Simulation summary

r²SCAN gives a neutral Pb-on-Sn antisite in MgPbSnS3 (space group P3m1) (24-atom cell, from the pure elements) a defect formation energy of -0.56 eV.
HSE06+D3(BJ) predicts that a neutral missing Se atom (VSe) (6-fold site) in Sb3Se4 (space group R-3m) (49-atom cell, Se-rich) (remark: doubtful: it includes the strain energy of another functional's geometry) has a defect formation energy of -1.12 eV.
PET-OMAD-S (machine-learned potential) predicts that a neutral missing Al atom (VAl) in Pt5Al (space group P4/mmm) (54-atom cell, Al-rich) has a defect formation energy of 2.59 eV.
MACE-MPA-0 (machine-learned potential) predicts that a neutral missing Lu atom (VLu) (8-fold site) in Lu5Rh3 (space group P63/mcm) (32-atom cell, Rh-rich) has a defect formation energy of 0.78 eV.
vdW-DF2 gives a neutral Ga vacancy (site 1 of 2) in In2GaP3 (space group Cm) (36-atom cell, from the pure elements) (remark: doubtful: it includes the strain energy of another functional's geometry) a defect formation energy of 3.28 eV.
r²SCAN gives a neutral Mg vacancy in MgCu5 (space group P6/mmm) (36-atom cell, Cu-rich) (remark: doubtful) a defect formation energy of 2.04 eV.
TM gives a neutral Ga vacancy in Pt6GaGe (space group I-42m) (32-atom cell, from the pure elements) (remark: doubtful: it includes the strain energy of another functional's geometry) a defect formation energy of 3.25 eV.
PET-OMAD-S (machine-learned potential) predicts that a neutral In vacancy (site 1 of 3) in Ca2CoIn8 (space group P4/mmm) (33-atom cell, from the pure elements) has a defect formation energy of 0.87 eV.